{"formula": "gas-phase ligand-exchange intermediate (reactants ScBr3 + Zn(C2H5)2, products Sc(C2H5)Br2 + Zn(C2H5)Br)", "case": "singlet, with both the old and the new bonds, off the path", "xc": "ωB97X-D3(BJ)", "scissile Sc–Br bond distance [Å]": 2.49, "Mayer bond order of the Sc–Br bond broken in the reaction": 0.89, "scissile Zn–C bond distance [Å]": 2.16, "Mayer bond order of the Zn–C bond broken in the reaction": 0.51, "r(Sc–C) for the bond made in the reaction [Å]": 2.22, "Mayer bond order of the Sc–C bond formed in the reaction": 0.62}